1. (010)-oriented CuFeO<sub>3</sub>Sr surface (#38), thickness t = 7.9 Å: PBEsol+U electron affinity 3.48 eV
2. (100)-oriented AlGaN<sub>2</sub> surface (#115), thickness t = 11.0 Å: r2SCAN+D3(BJ) electron affinity 3.32 eV
3. (010)-oriented Ga<sub>2</sub>InP<sub>3</sub> surface (#44), thickness t = 11.8 Å: DFT-LDA electron affinity 4.56 eV
4. HLi<sub>4</sub>N, (001) slab, about 10 Å thick, with silver in place of the outermost lithium: BLYP electron affinity 3.16 eV
5. WMoS4 (Cm), sheet, 1 layer: DFT-LDA electron affinity 4.25 eV
6. In<sub>2</sub>SSe (#156), atomically thin sheet, 2 layers thick: PBE+D3(BJ) electron affinity 4.53 eV
7. 2H-SSeW, atomically thin sheet, 2 layers thick: rSCAN (remark: doubtful) electron affinity 3.40 eV
8. (11-20)-oriented Al<sub>2</sub>As<sub>3</sub>In surface (#156), thickness t = 4.2 Å: HSE06@PBE electron affinity 3.36 eV
9. (100)-oriented O<sub>4</sub>SiSn surface (#113), thickness t = 8.9 Å: DFT (PBEsol) electron affinity 5.48 eV
10. (10-10)-oriented wurtzite OZn surface, thickness t = 14.2 Å: DFT (r2SCAN) electron affinity 4.65 eV [experiment: electron affinity = 4.6 eV (single crystal, (10-10) face, sputtered and annealed, extrapolated to time zero after annealing, ARUPS)]
11. (100)-oriented S<sub>4</sub>TeZn<sub>5</sub> surface (#119), thickness t = 7.8 Å: optB86b-vdW electron affinity 3.81 eV
12. Ga3Al2P2As3 (R3m), (11-20) surface, 6.0 Å film: DFT (PBE) electron affinity 4.87 eV
13. (11-20)-oriented AsGa<sub>2</sub>In<sub>2</sub>P<sub>3</sub> surface (#160), thickness t = 4.1 Å: PBE+D3 electron affinity 3.69 eV
14. (010)-oriented Al<sub>4</sub>As<sub>3</sub>P surface (#8), thickness t = 6.0 Å: DFT (PBEsol) electron affinity 4.54 eV
15. SSeSn (#156), atomically thin sheet, 3 layers thick: r2SCAN+rVV10 (remark: doubtful) electron affinity 5.57 eV
16. TiPBr (P3m1), sheet, 5 layers: DFT-LDA (remark: doubtful) electron affinity 4.33 eV
17. (110)-oriented zinc-blende InSb surface, thickness t = 11.5 Å: DFT (r2SCAN) electron affinity 3.90 eV [experiment: electron affinity = 4.59 eV (single crystal, (110) face, photoelectric threshold minus gap)]
18. Br<sub>3</sub>Cd<sub>3</sub>Cl<sub>5</sub>Hg (#8), atomically thin sheet, 1-layer-thick film: PBE+D3(BJ) electron affinity 4.69 eV
19. (100)-oriented AgAlLi<sub>2</sub>N<sub>2</sub> surface (#31), thickness t = 4.8 Å: HSE06@PBE (remark: doubtful: the cells may differ in a second way, such as a distortion that only some of them made, so their differences needn't come from the stated change) electron affinity 2.71 eV
20. (010)-oriented AlGa<sub>3</sub>N<sub>4</sub> surface (#8), thickness t = 6.3 Å: DFT (PBE) electron affinity 3.63 eV
21. CdZnNBr (R3m), (11-20) surface, 5.2 Å film: DFT (PBE) electron affinity 4.35 eV
22. LiNbO<sub>3</sub>, (0001) slab, about 9 Å thick, with hydrogen in place of the outermost lithium: r2SCAN+rVV10 electron affinity 4.38 eV
23. (010)-oriented Al<sub>2</sub>GaIn<sub>2</sub>P<sub>5</sub> surface (#8), thickness t = 6.0 Å: DFT (PBE) electron affinity 4.81 eV
24. (110)-oriented zinc-blende BP surface (#216), thickness t = 4.8 Å: hybrid DFT (HSE06) (remark: doubtful: the step to a band edge, which was taken from another method's bands, may not hold here) electron affinity 5.99 eV
25. (11-20)-oriented CdS<sub>2</sub>Zn surface (#156), thickness t = 3.9 Å: PBEsol+D3(BJ) electron affinity 3.45 eV
26. (110)-oriented Ge<sub>2</sub>LiN<sub>3</sub> surface (#36), thickness t = 9.6 Å: HSE06+D3(BJ) electron affinity 2.70 eV
27. (001)-oriented wolframite InO<sub>4</sub>Ta surface, thickness t = 10.4 Å: optB88-vdW electron affinity 4.09 eV
28. Ga2SeS (P63mc), sheet, 4 layers: PBE+D3(BJ) (remark: doubtful) electron affinity 4.77 eV
29. (010)-oriented Al<sub>2</sub>GaInP<sub>4</sub> surface (#8), thickness t = 3.9 Å: DFT (PBE) electron affinity 3.74 eV
30. (100)-oriented AgCl<sub>5</sub>Na<sub>4</sub> surface (#71), thickness t = 6.0 Å: DFT (PBE) electron affinity 3.49 eV
31. Mo2Se2STe, sheet: RPBE electron affinity 3.77 eV
32. (001)-oriented AgP<sub>2</sub> surface (#14), thickness t = 14.2 Å: DFT (PBE) electron affinity 4.96 eV